Simulation summary

crystal & symmetry & system & theory & remark & activation energy for migration in three dimensions [eV] & maximum saddle-point energy of the dopant-moving jumps, with the lowest dopant–vacancy pair as zero [eV] \\
\hline
TiSi2 & No. 70 & vacancy-assisted iridium migration, from substitutional Ir on the Si sublattice plus an Si vacancy, the most stable pair having Ir on an Ti site, lattice parameters a < b < c & PBEsol on r2SCAN geometries & not checked against measurements; activation energies built on it missed their lab check & 1.45 & 1.49 \\